First-principles data

Task: estimate the DFT (r2SCAN) result for S5Se2TeZn8 (P1).
Answer: density ρ 4.71 g/cm^3, formation energy with respect to competing phases 27 meV/atom and E_coh 2.99 eV/atom

Q: What does DFT (r2SCAN) give for Be15Pt8Ta6 (Fm-3m)?
A: The density ρ is 13.40 g/cm^3, the formation energy with respect to competing phases is -33 meV/atom, the E_coh is 5.83 eV/atom and the DOS(EF) is 0.32 per eV per atom.

Q: What does r2SCAN+rVV10 give for AsCd2F2SbSr2 (R3m)?
A: The density ρ is 5.58 g/cm^3, the formation energy with respect to competing phases is 87 meV/atom and the E_coh is 3.74 eV/atom.

Q: What does DFT (r2SCAN) give for Bi2Ca4O9 (R32)?
A: The density ρ is 5.35 g/cm^3, the formation energy with respect to competing phases is 40 meV/atom and the E_coh is 4.78 eV/atom.

Task: estimate the DFT (r2SCAN) result for Hf2OsZn (Fm-3m).
Answer: density ρ 14.52 g/cm^3, formation energy with respect to competing phases 73 meV/atom, E_coh 6.02 eV/atom and DOS(EF) 0.38 per eV per atom

Q: What does DFT (r2SCAN) give for AlHoPt (Pnma)?
A: The density ρ is 11.12 g/cm^3, the formation energy with respect to competing phases is -74 meV/atom and the DOS(EF) is 0.42 per eV per atom.

Q: What does DFT (r2SCAN) give for SbZr (P63/mmc)?
A: The density ρ is 6.92 g/cm^3, the E_coh is 4.91 eV/atom and the DOS(EF) is 0.655 per eV per atom.

Task: estimate the DFT (r2SCAN) result for GaHf3 (Pm-3m).
Answer: density ρ 12.71 g/cm^3, E_coh 5.74 eV/atom and DOS(EF) 0.726 per eV per atom

Q: What does DFT (r2SCAN) give for Na3LiZn2Si2S8 (P-4)?
A: The density ρ is 2.47 g/cm^3, the formation energy with respect to competing phases is 40 meV/atom and the E_coh is 3.66 eV/atom.

Q: What does DFT (r2SCAN) give for ReW9 (P-1)?
A: The density ρ is 19.35 g/cm^3, the formation energy with respect to competing phases is 14 meV/atom, the E_coh is 7.91 eV/atom and the DOS(EF) is 0.53 per eV per atom.

Q: What does r2SCAN+rVV10 give for C2NTa4 (P63/mmc)?
A: The density ρ is 14.96 g/cm^3, the E_coh is 8.52 eV/atom and the DOS(EF) is 0.297 per eV per atom.

In experiments on AlTi3 (P63/mmc), the density is 4.2 g/cm³.
Q: What does DFT (r2SCAN) give for L12 AlTi3 (Pm-3m)?
A: The density ρ is 4.27 g/cm^3 and the DOS(EF) is 0.95 per eV per atom.

Task: estimate the DFT-PBEsol result for Ta2W2Re (I4/mmm).
Answer: density ρ 18.85 g/cm^3, formation energy with respect to competing phases -17 meV/atom and DOS(EF) 0.27 per eV per atom

Q: What does DFT (r2SCAN) give for C6Pb2Ta7 (P-3m1)?
A: The density ρ is 13.62 g/cm^3, the E_coh is 7.67 eV/atom and the DOS(EF) is 0.281 per eV per atom.

As measured, SiZr2 (I4/mcm) has a density of 6 g/cm³ (C16).
Task: estimate the DFT (r2SCAN) result for SiZr2 (I4/mcm).
Answer: density ρ 6.01 g/cm^3, formation energy with respect to competing phases -46 meV/atom, E_coh 6.18 eV/atom and DOS(EF) 0.44 per eV per atom

Task: estimate the DFT (r2SCAN) result for CdIn5O12Sn2 (R3).
Answer: density ρ 7.18 g/cm^3, formation energy with respect to competing phases 53 meV/atom, E_coh 4.41 eV/atom and DOS(EF) 0.05 per eV per atom

Task: estimate the r2SCAN+rVV10 result for Cd8F11In2Te5Tl3 (P-4m2).
Answer: density ρ 6.59 g/cm^3, formation energy with respect to competing phases 73 meV/atom and E_coh 3.11 eV/atom

Task: estimate the DFT (r2SCAN) result for CoFe2Mn3Ni3 (Cmmm).
Answer: density ρ 7.80 g/cm^3, formation energy with respect to competing phases 17 meV/atom, E_coh 4.42 eV/atom and DOS(EF) 0.38 per eV per atom

Task: estimate the DFT (r2SCAN) result for ThMg2Si2 (P4/mmm).
Answer: density ρ 5.41 g/cm^3, formation energy with respect to competing phases -19 meV/atom, E_coh 4.19 eV/atom and DOS(EF) 0.36 per eV per atom

Q: What does DFT (r2SCAN) give for W6RuC7 (P63/mmc)?
A: The density ρ is 14.79 g/cm^3, the formation energy with respect to competing phases is 93 meV/atom, the E_coh is 7.73 eV/atom and the DOS(EF) is 0.22 per eV per atom.

Q: What does DFT (r2SCAN) give for Fe3GeMn2 (P63/mmc)?
A: The density ρ is 7.32 g/cm^3, the formation energy with respect to competing phases is 77 meV/atom, the E_coh is 4.08 eV/atom and the DOS(EF) is 0.51 per eV per atom.

Experiment gives O3Sb2 (phase not stated) a cohesive energy of 4.14 eV per atom (heats of formation). Experiment gives O3Sb2 (valentinite, Pccn) a density of 5.7 g/cm³.
Task: estimate the DFT (r2SCAN) result for O3Sb2 (R-3c).
Answer: density ρ 4.33 g/cm^3, formation energy with respect to competing phases 98 meV/atom and E_coh 4.03 eV/atom

Task: estimate the DFT (r2SCAN) result for GeN4SnZn2 (Pmn21).
Answer: density ρ 6.36 g/cm^3, formation energy with respect to competing phases 11 meV/atom and E_coh 3.86 eV/atom

When Al3Ti (I4/mmm) is measured, the density is 3.4 g/cm³.
Task: estimate the DFT (r2SCAN) result for D022 Al3Ti.
Answer: density ρ 3.42 g/cm^3, formation energy with respect to competing phases 9 meV/atom, E_coh 4.30 eV/atom and DOS(EF) 0.39 per eV per atom